| Crystal | Space group | System | Theory | Distance from the K atom to its nearest neighbour, C (charge +1) [Å] | Distance from the K atom to its nearest neighbour, C (charge 0) [Å] |
|---|---|---|---|---|---|
| C | Fd-3m | interstitial K | DD-RSH-CAM | 1.82 | 1.82 |